Calculated properties

silanol-terminated SiO2 (α-cristobalite, (101) face) with 4.9 single ≡Si–OH sites per nm², surface O atom (bonded to Si, and to V of the adsorbate; 0.3 Å below the adsorbate-free surface's top heavy atom) beside the adsorbed product of the step O-VO(OiPr)2* + H → O-VO(OiPr)* + iPrOH (earlier: VO(OiPr)3 binds at O-H and loses OiPr as iPrOH), at a coverage of 0.61/nm² | r²SCAN+rVV10 (remark: the product may have lower forms) | bond length O-Si 1.60 Å | bond length O-V (to the adsorbate) 1.85 Å